Calculated properties

crystal; space group; system; method; remark; result
amorphous Ga-Zn mixed oxide with a molar Ga-to-Zn ratio of 1:2; -; "O atom (neighbours Ga at 1.87 Å (which has 4 O), Ga at 1.91 Å (4 O), Ga at 2.01 Å (5 O), Zn at 2.37 Å (4 O); 2.94 Å from the defect) at an O vacancy (charge 0; the missing O was bonded to 1 Ga and 2 Zn; nearest metals Ga at 1.5 Å, Zn at 1.5 Å, Zn at 1.9 Å, Ga at 3.0 Å and Zn at 3.3 Å), 1 eV line broadening, absolute energy scale set by the measured peak of ZnO"; LAK with a full core hole on r²SCAN geometries; "such values missed their lab check; a learned potential made the glass"; "onset of the O K-edge absorption (where the cross-section reaches 0.25 Mb) 532.78 eV; centroid of the O K-edge absorption (over 528 to 548 eV) 538.89 eV; peak energy of the O K-edge absorption (1st of 3 peaks) 534.9 eV; peak energy of the O K-edge absorption (2nd of 3 peaks) 537.8 eV; peak energy of the O K-edge absorption (3rd of 3 peaks) 543.6 eV"
CHCCH/HfN(100) with mixed Hf/N termination; -; -; rev-vdW-DF2; this method missed its lab check; formation energy (against CH4(g) and H2(g)) 3.89 eV
amorphous In-Ga oxide (In:Ga = 1:5); -; 12 In atoms, defect-free, quenched sample 4; DFT-r2SCAN; "such values missed their lab check, which had only other elements; a learned potential made the glass"; "mean size of the quadrupole coupling C_Q of ¹¹⁵In (over all) 178 MHz; mean size of the quadrupole coupling C_Q of ¹¹⁵In (over the 4 bonded to 5 O) 164 MHz; mean size of the quadrupole coupling C_Q of ¹¹⁵In (over the 8 bonded to 6 O) 185 MHz"
amorphous In-Ga-Zn-O (In:Ga:Zn = 1:2:1); -; "O atom (bonded to 1 In, 1 Ga and 2 Zn; 2.68 Å from the defect) at interstitial H (charge -1; as H on metal; nearest metals Ga at 1.6 Å, Zn at 2.6 Å, Ga at 2.8 Å, Zn at 2.9 Å and In at 3.0 Å)"; DFT-r2SCAN; "not checked against measurements; a learned potential made the glass; usually not the lowest form at this charge; includes a lasting rearrangement of the glass; without the cell's charged background, about 0.2 eV higher per unit of positive charge; with the core hole its sign may differ"; "initial-state O 1s binding-energy shift (relative to its element's mean in the defect-free film) -0.06 eV; initial-state O 1s binding-energy shift (relative to the same atom without the defect) -0.16 eV"
beta-Si₃N₄; No. 176; Si-on-N antisite defect neighboring a Hf-for-Si substitution (Si(N)–Hf(Si)), charge -2, spin 1/2, on the N site with 3 Si at a mean 1.74 Å, about C1 symmetry, nucleus: N with 3 Si at 1.70 to 1.81 Å, 4.16 Å from the atom with the most spin; r²SCAN on HSE06 geometries; in a test radical the isotropic part was over 25% off the all-electron value; "isotropic ¹⁴N hyperfine coupling a 21.5 MHz; axial ¹⁴N hyperfine coupling b (A∥ = a + 2b) 2.22 MHz"
monolayer TaOClI (NbOI₂ type, ordered Cl/I bridges, metals paired across the chlorine bridges); -; nonpolar reference, fully relaxed; DFT-PBEsol; "not checked against measurements; it has no polar well"; energy relative to the polar form 0.0 meV per 8-atom cell
amorphous SnO2; -; one H2 molecule, at one cell's lowest site, centred 2.7 Å from the nearest atom of the undisturbed glass, closest contact H to O 2.45 Å; r²SCAN+rVV10; "not checked against measurements; a learned potential made the glass; for the intact gas, which may also react with the glass"; "solution energy (from the free gas, negative if bound) -0.15 eV; zero-point correction to the solution energy 0.09 eV"
TaN; No. 189; vacancy-mediated migration of Ti, occupying the Ta lattice site, associated with a missing Ta atom; DFT-r2SCAN; "not checked against measurements; activation energies built on it missed their lab check"; "migration barrier (within the (001) plane) 3.84 eV; upper bound on the migration barrier (in all three dimensions) 4.03 eV; top of the highest hop in which the guest moves (above the lowest guest-vacancy pair) 2.77 eV"
layered hexagonal AlN with its layers held flat and P on 2.08% of the anion sites; -; relaxed lattice, Al₄₈PN₄₇ simulation cell; r²SCAN+rVV10; -; "effective coordination number of Al 4.6; mean bond length of Al 1.949 Å; effective coordination number of N 4.6; mean bond length of N 1.947 Å; effective coordination number of P 4.9; mean bond length of P 2.199 Å"
amorphous In-Ga-Zn-O (In:Ga:Zn = 2:1:2); -; Zn atom (bonded to 4 O at 1.96 to 2.10 Å), undefected host, quenched structure no. 5; HSE06 on r²SCAN geometries; "such values missed their lab check; a learned potential made the glass"; quadrupole coupling C_Q of ⁶⁷Zn -21.4 MHz
theta-Al₂O₃; -; Si-for-Al substitution neighboring a N-for-O substitution (Si(Al)–N(O)), spin-1/2 center with net charge +1 and roughly C1 symmetry, on the aluminum site surrounded by 4 O at 1.77 Å on average and the oxygen site surrounded by 3 Al at 1.79 Å on average; DD-PBE0 on HSE06 geometries; -; "net spin on all the Al atoms -0.01 electrons; net spin on all the N atoms 0.85 electrons; net spin on all the O atoms 0.15 electrons; net spin on all the Si atoms 0.01 electrons"
zinc-blende GaP; No. 216; Zn-for-Ga substitution neighboring a Cd-for-Ga substitution (Zn(Ga)–Cd(Ga)), charge -1, spin 1/2, about Cs symmetry, nucleus: P with 3 Ga at 2.33 to 2.35 Å and 1 Cd at 2.51 Å, 4.07 Å from the atom with the most spin; PBEsol on HSE06 geometries; "the isotropic part lacks core polarization; in a test radical the isotropic part was over 25% off the all-electron value"; "isotropic ³¹P hyperfine coupling a 31.9 MHz; axial ³¹P hyperfine coupling b (A∥ = a + 2b) 27.5 MHz"
Pd₂Si; No. 189; Cl at an interstitial site (Clᵢ), most stable site, Cl next to 9 Pd and 2 Si, host Si displaced off the lattice sites, Cl taken from HCl with release of H₂; r²SCAN+rVV10 on rescaled r²SCAN geometries; not checked against measurements; "solution energy (without zero-point energy) 3.06 eV; solution energy (with zero-point energy from r2SCAN) 3.04 eV"
reaction cyclo[C(CHCH₂)CHCHCHCH]* → cyclo[C(CHCH)CHCHCHCH]* + H* on Ni/Si-terminated NiSi(010) (axes b < a < c); -; -; optB88-vdW//rev-vdW-DF2; the same calculation in rev-vdW-DF2 missed its lab check; activation barrier from the adsorbed reactant 1.76 eV
Ge(110), with one H on each top Ge atom; -; "etch step F(g) → F (on the site's own Ge), with the surface's Ge-Ge parted (the first reaction of F• near the Ge-Ge chain bond of (*Ge)(*GeH)GeF2; once the site has reacted with 1 HF), 1.36 nm² cell"; RPBE//r²SCAN+rVV10; not checked against measurements; reaction energy (from the separated reactants to the product) -3.64 eV
InAl₃As₄; No. 215; Ni-for-Al substitution (Ni(Al)), ordered alloy; DFT-HSE06; this method missed its lab check on levels; emission width at 300 K (hole capture at charge -2) 0.23 eV